Simulation summary

alpha-quartz SiO2 (space group P3221), C on Si's site next to a vacancy of O, net spin 0 μB at charge +2 and 1 μB at charge +1, in a metastable form at charge +1 / HISS (remark: one charge is never the lowest (negative U); an unsure charge correction; such values missed their lab check) / Franck–Condon shift d_FC in charge state +2, from the geometry of charge state +1: 2.81 eV / Huang–Rhys factor in charge state +2, starting from the geometry of charge state +1: 48 / ħΩ (charge +2, +2/+1 configuration coordinate): 55 meV / Franck–Condon shift d_FC in charge state +1, from the geometry of charge state +2: 2.11 eV / Huang–Rhys factor in charge state +1, starting from the geometry of charge state +2: 31 / ħΩ (charge +1, +2/+1 configuration coordinate): 63 meV
TiO₂ (anatase, 16 f.u.) with 1 of the Ti sites occupied by Pb and 1 of the O sites vacant, lowest arrangement found, stress-free, space group Pm, the ideal anatase cell's axes a ≤ b / LDA (remark: the same calculation in r2SCAN+rVV10 missed its lab check) / ratio of the soft-mode dielectric strength to the ionic permittivity along c: 0.36
tungsten disilicide (space group I4/mmm), Sb diffusion via vacancies, on Si's site, paired with a vacancy of Si / r2SCAN (remark: not checked against measurements; activation energies built on it missed their lab check) / activation energy for migration within the (001) plane: 1.08 eV / upper limit on the migration energy for diffusion in all three dimensions: 2.00 eV / highest transition-state energy among the impurity hops, referenced to the ground-state impurity–vacancy complex: 0.98 eV
α-alumina (space group R3̄c), Hf at the Al position neighboring an Al vacancy (HfAl–VAl), charge +2, spin 2, about C1 symmetry / HSE06 (remark: the ground state is unsure) / total aluminum spin population: -0.06 electrons / total hafnium spin population: 0.00 electrons / total oxygen spin population: 4.07 electrons
gallium nitride, Fe at the Ga position neighboring Li at the Ga position (FeGa–LiGa), charge -1, spin 3, about Cs symmetry, nucleus: Fe with 4 N at 1.88 to 2.00 Å, part of the defect and with the most spin / HSE06 (remark: transition-metal guests' couplings missed their lab check; a state with opposed spins is lower; not HSE06's ground state; the orbital term is left out, and may be large) / A_iso(⁵⁷Fe): -12.1 MHz / anisotropic ⁵⁷Fe hyperfine coupling constant b (A∥ = a + 2b): -0.15 MHz
fluorinated wurtzite ZnO(101̄0) slab, 11.9 F per nm², surface F atom (bonded to 3 Zn; 3.0 Å below the adsorbate-free surface's top heavy atom; one of 2 alike) beside reacted HCl (split into Cl (on Zn) and H (on O)), coverage 0.75 per nm² / HSE06 ΔSCF on r2SCAN+rVV10 geometries (remark: its lab check passed, but had no case like this; the surface is metastable, as it has a lower form; other products may be lower) / E_B(F 1s) (adsorbate-free surface E_vac = 0, calibrated to one experimental line): 691.23 eV
Si(100)-2×1 with the dangling bond of every dimer atom saturated by one Cl, etch step ClF(g) → Cl (on the site's neighbour Si and a further Si) + F (on the site's own Si), with the surface's Si-Si parted, and Si-Cl formed (the first reaction of ClF near the Si-Si dimer bond of (*Si)2(*SiCl)SiCl), 1.18 nm² cell / r2SCAN+rVV10 (remark: its k-points omit Γ, so the gap may be too wide) / E_HOMO (slab, before reaction, vs. vacuum): -6.21 eV / position of the slab's lowest empty level prior to reaction, with the vacuum level set to zero: -4.71 eV
CH₂CH₂I* → C₂H₄* + I* on Co(0001) / harmonic transition-state theory on optB88-vdW//rev-vdW-DF2 (remark: the same calculation in rev-vdW-DF2 missed its lab check on barriers; no saddle, as the path falls straight to the products; a reactant or product has no intact minimum) / log10 of the backward rate constant in site⁻¹ s⁻¹ at 300 °C and unit coverages: -7.3
Cl atom transfer from adsorbed AlCl₂ to the Al-terminated NiAl(100) surface, leaving AlCl* / r2SCAN+rVV10//rev-vdW-DF2 (remark: the same calculation in rev-vdW-DF2 missed its lab check) / forward barrier E_a,fwd, referenced to the adsorbed reactant: 0.20 eV
gas-phase reaction MoH2Cp2 + Si(CH3)(OSiH3)3 → MoH2(CH3)Cp + Si(OSiH3)3(cyclo[CHCHCHCHCH]), second reactant: a molecular model of a methyl; surface modeled: a low-k organosilicate / PW6B95-D3(BJ)//ωB97X-D3(BJ) (remark: not checked against measurements) / 298 K enthalpy of the transition structure for elementary step 1 of 2 on the singlet PES relative to infinitely separated reactants: 316.0 kJ/mol
fluorinated monoclinic HfO2(-111), with 18.3 F per nm², ligand transfer F* + NbCl5 → Cl* + NbFCl4, which hands Cl to a top Hf atom (originally bonded to 5 F and 3 O), 1.31 nm² cell / RPBE//r2SCAN+rVV10 (remark: not checked against measurements; the product has a lower form; the starting site has a lower form; the surface is metastable, as it has a lower form) / ΔE_rxn from the most strongly bound state found to the separated products: -0.24 eV
2H-molybdenum disulfide, Se at the S position neighboring an interstitial H atom (Se_S–Hᵢ), 2H polytype, at the measured lattice, charge -1, Cs symmetry, atom: the defect's H, with 1 S as neighbours / r2SCAN / maximum eigenvalue of the atom's 3×3 on-site Hessian block (all other atoms frozen): 11.4 eV/Å² / second-largest eigenvalue of the single-atom Hessian (all other atoms frozen): 2.15 eV/Å² / on-site force constant along the softest direction (all other atoms fixed): 1.54 eV/Å² / harmonic zero-point energy difference (H minus D): 57 meV
bilayer of ZrSSe (Se-Zr-S from the bottom) on GaSe midway between AbbA BaC and AbbA CbA stacking, sites lettered from the bottom, anions in capitals, strained to a common lattice / optB86b-vdW (remark: not checked against measurements; sensitive to the choice of valence shells) / total energy minus that of the AbbA BaC structure: 5.91 meV per unit cell / interlayer gap Δz between the interfacial atomic planes: 3.232 Å
reaction Zn(C2H5)2(g) + 1/3 [CuI]3(g) → Cu(s) + Zn(C2H5)I(g) + 1/2 C2H4(g) + 1/2 C2H6(g) / ωB97M-V with measured sublimation enthalpies (remark: this method missed its lab check) / reaction enthalpy ΔH at T = 298 K: -0.88 eV
a-InGaZnO₄ cooled at a rate of 3 × 10¹² K/s, Ga atom (bonded to 4 O; 2.92 Å from the defect) at interstitial H (charge +1; as a hydroxyl; nearest metals Ga at 2.5 Å, In at 2.7 Å, Ga at 2.9 Å, In at 3.1 Å and Zn at 3.1 Å) / HSE06 on r2SCAN geometries (remark: such values missed their lab check; a learned potential made the glass) / ⁷¹Ga quadrupolar coupling constant C_Q: 20.9 MHz
beta-silicon nitride (space group P6₃/m), P at the Si position neighboring P at the Si position (PSi–PSi), net spin 0 μB at charge +2 and 1 μB at charge +1 / HISS + one-dimensional multiphonon theory with HSE06 coupling (remark: one charge is never the lowest (negative U); the pair isn't bound at some charges; such values missed their lab check badly, and real capture can be far faster) / σ_p(T = 300 K) for direct multiphonon capture of a hole at a defect of charge +1: 7.6e-23 cm²
single W atom adsorbed at an A-type, square-microfaceted step of Re(0001) / transition-state theory on r2SCAN+rVV10 (remark: this method missed its lab check on barriers; the prefactor is assumed, and may be tenfold off) / step-down rate per path via exchange with a step-edge atom at 25 °C: 4.2 s⁻¹ / step-down rate per path via exchange with a step-edge atom at 100 °C: 980 s⁻¹ / step-down rate per path via exchange with a step-edge atom at 250 °C: 490000 s⁻¹ / step-down rate per path via exchange with a step-edge atom at 400 °C: 1.5e+07 s⁻¹
Al(N(CH₃)₂)2(C5H5)* → Al(N(CH₃)₂)(C5H5)* + N(CH₃)₂* on RhAl(110) (Al/Rh termination) / harmonic transition-state theory on RPBE//rev-vdW-DF2 (remark: an adsorbate's ring lies on the surface, and has nearly left its metal) / 200 °C forward rate constant, log10(k/s⁻¹): 12.0 / 300 °C forward rate constant, log10(k/s⁻¹): 12.5 / 400 °C forward rate constant, log10(k/s⁻¹): 12.9
platinum dialuminide (space group Fm3̄m), one B atom captured by the Al monovacancy / RPBE on rescaled r2SCAN geometries (remark: not checked against measurements; the lowest interstitial has a host atom off its site, which may take a high barrier to reach; in the undisturbed crystal it would dissolve less, bind to vacancies much more strongly and perhaps move faster) / log₁₀ c_v for 50% B trapping at 100 °C (c_v in vacancies per host atom): -12.8 / log₁₀ c_v for 50% B trapping at 400 °C (c_v in vacancies per host atom): -7.3 / log₁₀ c_v for 50% B trapping at 800 °C (c_v in vacancies per host atom): -4.7
InGaZnO4 (R3m) with Ge on 11.1% of the Zn sites (1.4×10²¹ cm⁻³), crystal with Ga and Zn in separate layers, periodic array of neutral dopants, at the undoped r2SCAN lattice, site symmetry m, no spin-orbit coupling / HSE06 on r2SCAN geometries (remark: this method missed its lab check) / calculated energy gap change due to doping, between the band edges of host character: -0.256 eV
reaction SiH3CH3* → CH3* + SiH3* on Si-terminated CoSi2(111) precovered with 5.4 CH3 per nm², 1.12 nm² cell / RPBE//rev-vdW-DF2 (remark: the surface itself rearranges; the layer rearranges into a lower form than its reference) / activation energy of the reverse reaction from the separately adsorbed products: 2.69 eV
the second transition state in the aqueous cleavage of the Si-O bond of Si(OSiH3)2(O⁻)-OSiH3 (a cluster model of SiO2 in an alkali) by water (helped by H3PO4), 3 further explicit waters, etchant at 1 mol/L, associative path; at this point: H transfer / B3LYP-D4/C-PCM / Si–O distance to the leaving group: 1.784 Å / unsigned wavenumber of the imaginary mode: 647 cm⁻¹
reaction of Rh(OH)₂Cl with H₂O to form Rh(OH)₃ and HCl in the gas phase / PBE0-D3(BJ)//ωB97X-D3(BJ) (remark: the same calculation in ωB97M-V missed its lab check on transition metals' reaction enthalpies) / molar reaction enthalpy Δ_rH at T = 298 K: 60.6 kJ/mol
surface reaction SiI₃OCH(CH₃)₂_ads → SiI₂OCH(CH₃)₂_ads + I_ads on Ti₅Si₃(0001), Si/Ti termination / optB88-vdW//rev-vdW-DF2 (remark: not checked against measurements; the program warned about an electronic state; an adsorbate has partly split) / Δ_rE for separately adsorbed species: -2.29 eV